clean TiN(100) surface, bis(ethylcyclopentadienyl)ruthenium adsorbed on a full inhibitor layer of pyrrole (bound by pyrrole → C4H4N* + ½ H2; 3.9 per nm²), cell footprint 1.78 nm² / optB88-vdW//r²SCAN+rVV10 (remark: not checked against measurements; its electronic state is in doubt) / molecular adsorption energy (negative if bound): -0.87 eV
SiOCH model surface of methylated a-SiO2 (2.8 Si-CH3/nm², 1.4 OH/nm²), reaction Ru(tmm)(CO)3 → Ru(tmm)(CO)2* + CO (Ru(tmm)(CO)3 = tricarbonyl(trimethylenemethane)ruthenium) at a full inhibitor layer of (tert-butyl)(dimethylamino)dimethylsilane (bound by SiMe2(tBu)(NMe2) + H* → SiC6H15* + C2H7N; 0.7 per nm²), supercell area 1.45 nm², p_gas = 10 Pa / transition-state theory on HSE06-D3(BJ)//r²SCAN+rVV10 (remark: not checked against measurements; a spectator ligand has slipped on or left its metal; from a constrained structure, not a true saddle; one patch of a glass that a learned potential made; the constraint may raise the top; the slab may have a lower form; the true top may be higher; with estimated vibrations) / log10 of the net rate per site in s⁻¹, ignoring competing reactions (150 °C): -22.4 / log10 of the net rate per site in s⁻¹, ignoring competing reactions (250 °C): -18.2 / log10 of the net rate per site in s⁻¹, ignoring competing reactions (350 °C): -15.4
bare ruthenium(0001), reaction C4H7O2* → C4H7O* + O* at a full inhibitor layer of butanoic acid (bound by nPrCOOH → C4H7O2* + ½ H2; 6.3 per nm²), cell footprint 1.57 nm² / transition-state theory on r²SCAN+rVV10 (remark: this method missed its lab check on layers' densities and losses; the products may lie far above their lowest places; with estimated vibrations) / log10 of the reverse rate constant in s⁻¹ (250 °C): 8.8
amorphous HfO2 with 6.7 OH per nm², reaction [C6H6N]* + InMe3 → Me* + [C6H6N]InMe2 (InMe3 = trimethylindium) at a full inhibitor layer of aniline (bound by aniline + OH* → C6H6N* + H2O; 4.2 per nm²), 1.19 nm² cell, gas at 10 Pa / transition-state theory on rev-vdW-DF2//r²SCAN+rVV10 (remark: not checked against measurements; one patch of a glass that a learned potential made; with estimated vibrations) / log10 of the net rate per site in s⁻¹, ignoring competing reactions (150 °C): -18.4 / log10 of the net rate per site in s⁻¹, ignoring competing reactions (250 °C): -15.5 / log10 of the net rate per site in s⁻¹, ignoring competing reactions (350 °C): -13.5
bare W(110), reaction [C4H9S]* + AlCl3 → Cl* + [C4H9S]AlCl2* at a full inhibitor layer of butanethiol (bound by BuSH → C4H9S* + ½ H2; 6.1 per nm²), less one molecule per cell,, 1.48 nm² cell, gas at 10 Pa / transition-state theory on optB88-vdW//r²SCAN+rVV10 (remark: not checked against measurements; from a constrained structure, not a true saddle; other bonds change too; the reference layer relaxed to a lower form; the top may be a constrained point on the way into the layer; with estimated vibrations) / log10 of the reverse rate constant in s⁻¹ (250 °C): 0.2
bare copper(100), reaction [C4H9S]* + MoCl5 → Cl* + [C4H9S]MoCl4 at a full inhibitor layer of butanethiol (bound by BuSH → C4H9S* + ½ H2; 5.9 per nm²), supercell area 1.01 nm², p_gas = 10 Pa / transition-state theory on optB88-vdW//r²SCAN+rVV10 (remark: not checked against measurements; a lower path may exist; an inhibitor lifts off the surface, over an unknown barrier; each molecule is taken to wait as the bound ion; from a constrained structure, not a true saddle; includes a rearrangement of the surface; other bonds change too; the top may be a constrained point on the way into the layer; with estimated vibrations) / log10 of the reverse rate constant in s⁻¹ (400 °C): 3.1 / log10 of the reaction probability per collision (400 °C): -11.7